Task: estimate the r²SCAN+rVV10 result for a surface Si atom (bonded to 3 O, and to O of the adsorbate; 1.0 Å below the adsorbate-free surface's top heavy atom) beside reacted acetic acid (split into C2H3O2 (on Si) and H (on O)) on dried amorphous SiO2 surface with strained, exposed Si and a free OH density of 1.4 nm⁻² (at a coverage of 0.69/nm²) (remark: one small patch, and a learned potential made the glass; the surface is metastable, as it has a lower form; other products may be lower).
Answer: shortest Si–O bond length 1.62 Å, longest Si-O bond distance 1.65 Å and surface–adsorbate Si–O bond length 1.66 Å